Calculated properties

AgBiVO5 (space group #2) was studied in r²SCAN shifted to the HSE06 gap, where its static refractive index n(0) equals 2.53, its ion-clamped dielectric constant equals 6.43, its refractive index n (λ = 589 nm) equals 3.91, its long-wavelength Δn equals 0.887, its birefringence at 589 nm equals 2.717 and its optical absorption edge at 1 μm⁻¹ (direct transitions only) equals 1.93 eV.

Y4SbTe3 (space group #65) was studied in r²SCAN+rVV10, where its hyperbolic bandwidth equals 0.00 eV and its average interband contribution to Im(ε) in the 800–2500 nm range equals 3.9.

Within r²SCAN+rVV10 shifted to the HSE06 gap, As2Te2S (space group R-3m) is found to have a static refractive index n(0) of 5.38, an ion-clamped dielectric constant of 29.0, a refractive index n (λ = 589 nm) of 5.99, a long-wavelength Δn of 0.885, a birefringence at 589 nm of 0.911 and an optical absorption edge at 1 μm⁻¹ (direct transitions only) of 1.18 eV.

Experiment gives Ta3Si (P42/n) a formation enthalpy of -37 kcal/mol (298 K). Ta3Si (space group I-4) was studied in DFT-r2SCAN, where its formation energy per atom equals -0.46 eV atom⁻¹.

BaSr2MoN4 (space group #31) was studied in DFT-r2SCAN, where its Vzz at the Ba nucleus equals -5.76 ×10²¹ V/m², its Ba-site field-gradient asymmetry parameter equals 0.86, its absolute value of the nuclear quadrupole coupling constant of barium equals 32.9 MHz, its position of the highest-frequency peak in the barium NQR spectrum equals 18.3 MHz, its Vzz at the Sr nucleus equals 4.05 ×10²¹ V/m² and its Sr-site field-gradient asymmetry parameter equals 0.25.

Hf2CuAs (space group #11) was studied in DFT-r2SCAN, where its elastic constant C46 equals 17.2 GPa.

Ta3Te4S2 (space group C2/m) was studied in r²SCAN+rVV10, where its Ta–S nearest-neighbor distance equals 2.40 Å and its Ta–Te nearest-neighbor distance equals 2.69 Å.

Within r²SCAN+rVV10, K2NaYBr6 (space group #14) is found to have an average net Bader charge per K atom of 0.86 e, an average net Bader charge per Na atom of 0.88 e, an average net Bader charge per Y atom of 2.10 e and an average net Bader charge per Br atom of -0.78 e.

NaTl (sodium thallide) (space group #63) was studied in DFT-r2SCAN, where its ρλ figure of merit along the worst transport axis equals 39.5 ×10⁻¹⁶ Ω m².

Within r²SCAN+rVV10, Ni2VSe3 (space group #11) is found to have a total magnetic moment per atom of 0.00 Bohr magnetons per atom.

Within r²SCAN+rVV10, GeSeBr2 (space group Pnna) is found to have a hole effective mass along b of 1.3 m0, an effective mass of holes in the c direction of 3.5 m0 and a hole effective mass along the a axis of 25 m0.

Within DFT-r2SCAN, FeAl3 (space group P42/mnm) is found to have a Pugh ratio (K/G) of 1.47, a longitudinal wave velocity of 7.86 km s⁻¹, a S-wave velocity VS of 4.70 km s⁻¹, an average sound velocity of 5.20 km s⁻¹, a Debye temperature TD of 624 K and a minimum lattice thermal conductivity κ_min of 1.6 W/(m K).

Hf3CoPd2Zn3 (space group #189) was studied in DFT-r2SCAN, where its occupation n_3d per Zn atom equals 9.9 and its centroid of the occupied Zn 3d PDOS (EF = 0) equals -7.68 eV.

Mg4NiCu (space group #124) was studied in DFT-r2SCAN, where its imaginary part of the dielectric constant due to interband transitions at 3 eV equals 8.3 and its imaginary part of the dielectric constant due to interband transitions at 5 eV equals 2.6.

Within r²SCAN+rVV10, ZrTaSe4 (space group #10) is found to have a density of states at the Fermi level with spin-orbit coupling of 0.36 per eV per atom.

Sr2ScIr4Ge3 (space group P-4m2) was studied in DFT-r2SCAN, where its ħω_p equals 3.27 eV, its vF,rms equals 4.34 ×10⁵ m/s, its ρλ equals 20.6 ×10⁻¹⁶ Ω m², its min. plasma freq. equals 2.85 eV, its ωp,max equals 3.46 eV and its resistivity–mean free path product along the best axis equals 18.0 ×10⁻¹⁶ Ω m².

Within r²SCAN+rVV10, La3SbTe2 (space group Immm) is found to have an imaginary part of the dielectric constant due to interband transitions at 3 eV of 6.4 and an imaginary part of the dielectric constant due to interband transitions at 5 eV of 9.3.

Within DFT-HSE06, Cs2IrCl2F4 (space group I4/mmm) is found to have a maximum absolute site-projected moment within Ir spheres of 0.55 μ_B.

LaIrPO (space group #129) was studied in DFT-r2SCAN, where its La 5d projected DOS at the Fermi level (states/eV per La atom) equals 0.16, its La 4f projected DOS at the Fermi level (states/eV per La atom) equals 0.065, its Ir 5d projected DOS at the Fermi level (states/eV per Ir atom) equals 0.31, its P 3p projected DOS at the Fermi level (states/eV per P atom) equals 0.31 and its O 2p projected DOS at the Fermi level (states/eV per O atom) equals 0.030.

KVO3 (space group Pbcm) was studied in DFT-r2SCAN, where its mean atoms-in-molecules (AIM) basin volume for K equals 19.2 Å^3, its mean atoms-in-molecules (AIM) basin volume for V equals 7.6 Å^3 and its mean atoms-in-molecules (AIM) basin volume for O equals 17.2 Å^3.

Within DFT-r2SCAN, In9Sn2Bi (space group #123) is found to have an In 5s projected DOS at the Fermi level (states/eV per In atom) of 0.13, an In 5p projected DOS at the Fermi level (states/eV per In atom) of 0.25, a Sn 5s projected DOS at the Fermi level (states/eV per Sn atom) of 0.067, a Sn 5p projected DOS at the Fermi level (states/eV per Sn atom) of 0.49, a Bi 6s projected DOS at the Fermi level (states/eV per Bi atom) of 0.037 and a Bi 6p projected DOS at the Fermi level (states/eV per Bi atom) of 0.57.

Within r²SCAN+rVV10, BaAcO2Br (space group #107) is found to have an effective mass of holes in the a–b plane of 1.6 m0.

orthorhombic perovskite potassium cadmium fluoride was studied in DFT-r2SCAN, where its Eg (r2SCAN, no SOC) equals 4.11 eV.

ZrTiGa (space group #194) was studied in DFT-r2SCAN, where its average net Bader charge per Zr atom equals 0.76 e, its average net Bader charge per Ti atom equals 0.87 e and its average net Bader charge per Ga atom equals -1.63 e.